Computed values

- bare β-Si3N4(0001), surface Si atom (bonded to 3 N, and to O of the adsorbate; 0.2 Å below the adsorbate-free surface's top heavy atom) beside intact adsorbed HCOOH, coverage 0.67 per nm²: r²SCAN ΔSCF on r²SCAN+rVV10 geometries (remark: its lab check passed, but had no case like this; the surface is metastable, as it has a lower form; at best metastable, as a reacted form is lower) core-level Si 2p3/2 binding energy (from the vacuum level of the adsorbate-free surface, calibrated to one measured line) 106.60 eV, core-level Si 2p3/2 binding-energy shift (relative to the substrate's own line) -0.21 eV, initial-state part of the Si 2p3/2 shift (relative to the substrate's own line) -0.41 eV, final-state (screening) part of the Si 2p3/2 shift (relative to the substrate's own line) 0.20 eV
- amorphous SiO2 with a surface fluorine density of 4.1 nm⁻², surface Si atom (bonded to 4 O, and to O of the adsorbate; 1.3 Å below the adsorbate-free surface's top heavy atom) beside intact adsorbed Hf(OMe)4, coverage 0.69 × 10¹⁴ cm⁻²: PBEsol ΔSCF on r²SCAN+rVV10 geometries (remark: its lab check passed, but had no case like this; one small patch, and a learned potential made the glass; the surface is metastable, as it has a lower form; at best metastable, as a reacted form is lower) core-level Si 2p3/2 binding energy (from the vacuum level of the adsorbate-free surface, calibrated to one measured line) 109.22 eV, core-level Si 2p3/2 binding-energy shift (relative to the substrate's own line) -0.03 eV
- unterminated 4H-SiC(11-20) surface, surface Si atom (bonded to 3 C, and to C of the adsorbate; 0.1 Å below the adsorbate-free surface's top heavy atom) beside intact adsorbed acetylacetone (enol), coverage 0.93 × 10¹⁴ cm⁻²: HSE06 ΔSCF on r²SCAN+rVV10 geometries (remark: at best metastable, as a reacted form is lower) core-level Si 2p3/2 binding energy (from the vacuum level of the adsorbate-free surface, calibrated to one measured line) 105.17 eV, core-level Si 2p3/2 binding-energy shift (relative to the substrate's own line) -0.39 eV
- bare C54-TiSi2(001), Si atom (bonded to H, and to 2 Si and 2 Ti of the surface) of intact adsorbed SiH3, coverage 0.64 per nm²: PBEsol ΔSCF on r²SCAN+rVV10 geometries (remark: its lab check passed, but had no case like this; the thin slab distorts; the surface is metastable, as it has a lower form) core-level Si 2p3/2 binding energy (from the Fermi level, calibrated to one measured line) 100.08 eV, core-level Si 2p3/2 binding-energy shift (relative to the substrate's own line) 0.92 eV
- clean Cu(111), Si atom (bonded to N and 3 C) of intact adsorbed SiMe3(NH2), coverage 1.14 × 10¹⁴ cm⁻²: r²SCAN ΔSCF on r²SCAN+rVV10 geometries (remark: its lab check passed, but had no case like this; the hole is probably overscreened in this small cell) core-level Si 2p3/2 binding energy (from the Fermi level, calibrated to one measured line) 101.17 eV
- bare, unpassivated (-111) surface of the monoclinic polymorph of HfO2, Si atom (in Cl3Si; bonded to 3 Cl, and to O of the surface) of the adsorbed product of the step SiCl4 → SiCl3* + Cl*, coverage 0.76 × 10¹⁴ cm⁻²: PBEsol ΔSCF on r²SCAN+rVV10 geometries (remark: its lab check passed, but had no case like this; the product may have lower forms) core-level Si 2p3/2 binding energy (from the vacuum level of the adsorbate-free surface, calibrated to one measured line) 108.58 eV
- β-Ga2O3(010), fluorinated to 2.9 nm⁻² terminal and 8.7 nm⁻² bridging F, Si atom (in C3H9Si; bonded to 3 C, and to F of the surface) of reacted SiMe3Cl (split into C3H9Si (on F) and Cl (on Ga)), coverage 0.73 × 10¹⁴ cm⁻²: r²SCAN ΔSCF on r²SCAN+rVV10 geometries (remark: its lab check passed, but had no case like this; the surface is metastable, as it has a lower form; other products may be lower) core-level Si 2p3/2 binding energy (from the vacuum level of the adsorbate-free surface, calibrated to one measured line) 107.50 eV
- p(2×2)-O/Ir(111) (0.25 ML, fcc hollow), Si atom (in C2H6ClSi; bonded to 2 C and Cl, and to O of the surface) of reacted SiMe2Cl2 (split into C2H6ClSi (on Ir and O) and Cl (on Ir)), coverage 0.98 × 10¹⁴ cm⁻²: RPBE ΔSCF on r²SCAN+rVV10 geometries (remark: its lab check passed, but had no case like this; other products may be lower) core-level Si 2p3/2 binding energy (from the Fermi level, calibrated to one measured line) 100.66 eV
- bare Si0.5Ge0.5(100), with buckled dimers (p(2×2)), surface Si atom (bonded to 3 Ge, and to C of the adsorbate; 0.4 Å below the adsorbate-free surface's top heavy atom) beside reacted AlMe2(OiPr) (split into C4H10AlO (on Ge and Si) and CH3 (on Si)), coverage 0.82 per nm²: PBEsol ΔSCF on r²SCAN+rVV10 geometries (remark: its lab check passed, but had no case like this; one random arrangement of the alloy; other products may be lower) core-level Si 2p3/2 binding energy (from the vacuum level of the adsorbate-free surface, calibrated to one measured line) 104.46 eV, core-level Si 2p3/2 binding-energy shift (relative to the substrate's own line) 0.17 eV
- Si(100)-(2×1), with one Cl on each dimer atom, surface Si atom (bonded to Cl and 2 Si, and to B of the adsorbate; 1.8 Å below the adsorbate-free surface's top heavy atom) beside reacted BH3 (inserted into a surface Si-Si bond), coverage 0.85 per nm²: HSE06 ΔSCF on r²SCAN+rVV10 geometries (remark: its lab check passed, but had no case like this; other products may be lower) core-level Si 2p3/2 binding energy (from the vacuum level of the adsorbate-free surface, calibrated to one measured line) 106.93 eV, core-level Si 2p3/2 binding-energy shift (relative to the substrate's own line) 1.86 eV
- bixbyite In2O3 exposing an adsorbate-free (111) plane, Si atom (bonded to 2 N and 2 C) of intact adsorbed SiMe2(NMe2)2, coverage 0.56 × 10¹⁴ cm⁻²: HSE06 ΔSCF on r²SCAN+rVV10 geometries (remark: its lab check passed, but had no case like this) core-level Si 2p3/2 binding energy (from the vacuum level of the adsorbate-free surface, calibrated to one measured line) 107.12 eV
- bare Co(0001), Si atom (in SiH3; bonded to 3 H, and to 3 Co of the surface) of the adsorbed product of the step SiH3(NiPr2) → SiH3* + NiPr2*, coverage 1.19 per nm²: PBEsol ΔSCF on r²SCAN+rVV10 geometries (remark: its lab check passed, but had no case like this; the product may have lower forms) core-level Si 2p3/2 binding energy (from the Fermi level, calibrated to one measured line) 99.75 eV
- clean NiSi(010) (Pnma setting, b the shortest axis), Si atom (bonded to 2 H and 2 N, and to 2 Ni of the surface) of intact adsorbed SiH2(NEt2)2, coverage 0.44 × 10¹⁴ cm⁻²: PBEsol ΔSCF on r²SCAN+rVV10 geometries (remark: its lab check passed, but had no case like this; the thin slab distorts; the surface is metastable, as it has a lower form) core-level Si 2p3/2 binding energy (from the Fermi level, calibrated to one measured line) 101.03 eV, core-level Si 2p3/2 binding-energy shift (relative to the substrate's own line) 1.27 eV
- amorphous Al2O3 with a surface fluorine density of 7.2 nm⁻², Si atom (bonded to H and 3 Cl) of intact adsorbed SiHCl3, coverage 0.90 × 10¹⁴ cm⁻²: PBEsol ΔSCF on r²SCAN+rVV10 geometries (remark: its lab check passed, but had no case like this; one small patch, and a learned potential made the glass; the surface is metastable, as it has a lower form; at best metastable, as a reacted form is lower) core-level Si 2p3/2 binding energy (from the vacuum level of the adsorbate-free surface, calibrated to one measured line) 109.42 eV
- clean MgO(100) surface, Si atom (in Cl3Si; bonded to 3 Cl, and to O of the surface) of the adsorbed product of the step Si2Cl6 → SiCl3* + SiCl3* (SiCl3 = trichlorosilyl), coverage 0.71 × 10¹⁴ cm⁻²: r²SCAN ΔSCF on r²SCAN+rVV10 geometries (remark: its lab check passed, but had no case like this; the product may have lower forms) core-level Si 2p3/2 binding energy (from the vacuum level of the adsorbate-free surface, calibrated to one measured line) 108.24 eV
- hydroxylated anatase TiO2(001), with 4.7 terminal OH per nm², Si atom (bonded to N and 3 C) of intact adsorbed trimethyl(pyrrolidino)silane, coverage 0.78 per nm²: r²SCAN ΔSCF on r²SCAN+rVV10 geometries (remark: its lab check passed, but had no case like this; the real surface's full reconstruction is left out; at best metastable, as a reacted form is lower) core-level Si 2p3/2 binding energy (from the vacuum level of the adsorbate-free surface, calibrated to one measured line) 105.89 eV
- bare CoSi2(111), ending in a Si-Co-Si trilayer, Si atom (bonded to 4 I, and to Si of the surface) of intact adsorbed SiI4, coverage 0.91 per nm²: PBEsol ΔSCF on r²SCAN+rVV10 geometries (remark: its lab check passed, but had no case like this; at best metastable, as a reacted form is lower) core-level Si 2p3/2 binding energy (from the Fermi level, calibrated to one measured line) 100.94 eV, core-level Si 2p3/2 binding-energy shift (relative to the substrate's own line) 1.36 eV